Simulation summary

According to r²SCAN, Pt2Ti (Cmcm) (remark: without LO-TO splitting) has a highest optical phonon frequency at Γ of 247 cm⁻¹.
At the GGA-PBEsol level, HgNa2S2 (I4/mmm) (on the lattice of Na2HgSe2) (remark: without LO-TO splitting) shows a highest optical phonon frequency at Γ of 353 cm⁻¹.
According to rev-vdW-DF2, Ca2SCl2 (P-3m1) (remark: without LO-TO splitting) has a highest optical phonon frequency at Γ of 289 cm⁻¹.
At the GGA-PBEsol level, TiNbVBi (I4/mmm) (-0.5% biaxial strain in the (100) plane) (remark: without LO-TO splitting) shows a highest optical phonon frequency at Γ of 255 cm⁻¹.
At the GGA-PBEsol level, Be2Cd2S3Se (R3m) (-0.5% uniaxial strain along [1-100]) (remark: without LO-TO splitting) shows a highest optical phonon frequency at Γ of 611 cm⁻¹.
According to MACE-MPA-0+D3(BJ) (machine-learned potential), BaHfAs2O8 (P-3) (remark: without LO-TO splitting) has a highest optical phonon frequency at Γ of 908 cm⁻¹.
At the r²SCAN level, Zn3BeSeTeS2 (Pmm2) (remark: without LO-TO splitting) shows a highest optical phonon frequency at Γ of 497 cm⁻¹.
According to GAM, Al3GaP2Sb2 (R3m) (+3.6% shear strain between [11-20] and [1-100]) (remark: without LO-TO splitting) has a highest optical phonon frequency at Γ of 422 cm⁻¹.